Within OFR2, tetradymite-type Sb$_{2}$SeTe$_{2}$ (R$\bar{3}$m) is found to have a calculated HOMO-LUMO energy gap ΔE$_{HL}$ of 0.028 eV. Within DFT-HSE06, the Pt$_{3}$AgCu$_{8}$(001) surface (C2/m) (12.8-Å-thick slab) is found to have a calculated band gap of 0.00 eV. Co$_{4}$Se$_{4}$BrCl$_{3}$ (P1) was studied in rVV10 (remark: doubtful: it relaxed to a cell whose proportions differ from the given one's by over 8%), where its m$_{h}$* (harmonic average over directions) equals 1.827 m_e, its isotropic shear modulus μ (Hill approximation) equals 20.66 GPa, its E$_{Hill}$ equals 52.93 GPa, its Γ-point frequency of the computational cell's topmost phonon branch equals 286.0 cm-1, its mixing energy relative to CoSeBr and CoSeCl in the C2/m structure equals 1.930 meV per atom and its Poisson's ratio (Voigt–Reuss–Hill average) equals 0.281. Within DFT (LDA), P substituting for C in Ti$_{4}$SiC$_{2}$S (P$\bar{6}$m2) (sublattice concentration 1/8) is found to have a DOS near E$_{F}$ (about ±0.4 eV) of 0.409 states/eV per atom. YSc$_{3}$Ge$_{8}$ (C222) was studied in DFT-r2SCAN, where its DOS near E$_{F}$ (about ±0.4 eV) equals 0.385 states/eV per atom. A (001) film of Co2Ag2Cu (about 11 Å thick (on the ordered crystal's own axes), with In for the outermost Ag) was studied in TM, where its total magnetic moment per atom equals 0.66 Bohr magnetons per atom. Within DFT-PBEsol, the BaFeP(100) surface (P4/nmm) (13.3-Å-thick slab) is found to have a surface energy per unit area of 1.09 J m⁻². A neutral Zn vacancy in Hf$_{5}$Ru$_{4}$Zn (P4/mmm) (40-atom host supercell, chemical potentials taken from the elemental phases) was studied in PET-OMat-S (machine-learned potential), where its formation energy E$_{f}$ equals 1.55 eV. Within DFT-HSE06, a neutral Mg vacancy (next to 4 Mg and 4 Sc) in Mg2ScZn (F-43m) (32-atom cell) is found to have a DOS near E$_{F}$ (about ±0.4 eV) of 0.370 states/eV per atom. the Co$_{2}$AgAl$_{3}$(110) surface (P4/mmm) (4.0-Å-thick slab) was studied in PBEsol+DMFT, where its calculated band gap equals 0.00 eV. Within DFT-HSE06, the clinopyroxene CaZnGe$_{2}$O$_{6}$(001) surface (10.5-Å-thick slab) is found to have a mean nearest-neighbour (NN) spacing of 1.822 Å, a distance between the top and bottom atomic planes of the slab of 9.364 Å and a separation of the closest pair of atoms of 1.713 Å. Within DFT-PBEsol, the BaPdAg$_{2}$Ga$_{4}$(10$\bar{1}$0) surface (R$\bar{3}$m) (3.8-Å-thick slab) is found to have a work function Φ of 3.87 eV. Within DFT-r2SCAN, the (100) surface of BaAuIn2Si (I4mm) (6.9 Å film) is found to have a mean nearest-neighbour (NN) spacing of 2.819 Å, a distance between the top and bottom atomic planes of the slab of 5.309 Å and a separation of the closest pair of atoms of 2.478 Å. Cl substituting for Se in LiInSe$_{2}$ (I4$_{1}$/amd) (sublattice concentration 1/16) was studied in PET-MAD-S 1.6 (machine-learned potential), where its ΔE$_{sub}$ equals -1.17 eV. Within HISS, the RuTlTeO$_{6}$(11$\bar{2}$0) surface (P312) (7.9-Å-thick slab) (remark: doubtful) is found to have a calculated band gap of 0.34 eV. Within vdW-DF3-opt2, neutral antisite Nb on the Mo sublattice (site 1 of 6) in TiNbMo$_{14}$ (Cmmm) (32-atom host supercell, chemical potentials taken from the elemental phases) (remark: doubtful: it includes the strain energy of another functional's geometry) is found to have a formation energy E$_{f}$ of -0.28 eV. Within DFT (LDA), BiAsS$_{3}$ (Pnma) is found to have a calculated band gap of 0.66 eV. Within DFT-HSE06, the ordered FrBr$_{0.4}$I$_{0.6}$(110) surface (C2/m) (15.2-Å-thick slab) is found to have a VBM depth below vacuum of 5.79 eV. Within r²SCAN-L, MgCd$_{3}$SeTe$_{3}$ (P3m1) is found to have a m$_{h}$* (harmonic average over directions) of 0.324 m_e. the Ta$_{3}$O$_{7}$F(010) surface (Cmmm) (10.7-Å-thick slab) was studied in DFT (LDA), where its calculated band gap equals 2.13 eV. Pd$_{2}$NiPt$_{3}$Si$_{4}$ (Amm2) was studied in DFT-r2SCAN, where its ΔH$_{f}$ equals -0.49 eV atom⁻¹. Within DFT-PBEsol, Au4In3Sb (I4/mmm) (remark: doubtful) is found to have a DOS near E$_{F}$ (about ±0.4 eV) of 0.338 states/eV per atom. Within DFT-r2SCAN, the neutral C self-interstitial in Y$_{6}$CSe$_{5}$ (C2/m) (cell size N$_{atoms}$ = 36) is found to have a maximum host-atom displacement Δr$_{max}$ of 0.670 Å. The (10-11) surface of Ca4Ag2Ga (R-3m) (13.1 Å film) was studied in r²SCAN+D3(BJ), where its work function Φ equals 2.68 eV.